First-principles data

With rev-vdW-DF2, we obtain for Ca2LaTaO6 (R-3) (remark: doubtful: it includes the strain energy of another functional's geometry) a formation energy from the elements of -3.33 eV/atom.